Calculated properties

Al4N3P (space group P-43m) by PBEsol → B<sub>0</sub> 156 GPa
TiBiSe<sub>2</sub> (space group P-6m2) by PET-OMat-S (machine-learned potential) → B<sub>0</sub> 60 GPa
Ti6ZnGa (space group Pm-3) by HSE06 → B<sub>0</sub> 121 GPa
Ta2VAlN2 (space group P4/nmm) by PBEsol → B<sub>0</sub> 228 GPa
SrY<sub>2</sub>F<sub>8</sub> (space group C2/m) by PET-MAD-S 1.6 (machine-learned potential) → B<sub>0</sub> 90 GPa
Nb<sub>2</sub>TiMo<sub>2</sub> (space group I4/mmm) by PBEsol → B<sub>0</sub> 196 GPa
CuHg2GaSe4 (space group I-42m) by PET-OMAD-S (machine-learned potential) → B<sub>0</sub> 57 GPa
CsGeO<sub>6</sub>I (space group P312) by PBEsol+D3(BJ) → B<sub>0</sub> 62 GPa
NaK<sub>2</sub>OCl (space group P4/mbm) by SevenNet-l3i5 (machine-learned potential) → B<sub>0</sub> 22 GPa
In<sub>7</sub>AlP<sub>8</sub> (space group F-43m) by PBEsol → B<sub>0</sub> 69 GPa
zinc-blende SiGe (space group F-43m), at 4.5 GPa by PBEsol → B<sub>0</sub> 101 GPa
Ni<sub>2</sub>SnSb (space group P-6m2) by PBEsol → B<sub>0</sub> 132 GPa
LaZn<sub>2</sub>Al<sub>2</sub> (space group P4/mmm) by PBEsol → B<sub>0</sub> 82 GPa
NaLiLaYTe<sub>4</sub> (space group P2/m) by PBEsol → B<sub>0</sub> 32 GPa
RuNiIr (space group I4mm) by SevenNet-0 (machine-learned potential) → B<sub>0</sub> 316 GPa
Mg<sub>3</sub>ZnSn<sub>2</sub>O<sub>8</sub> (space group R-3m) by rigid-ion Morse (force field) → B<sub>0</sub> 151 GPa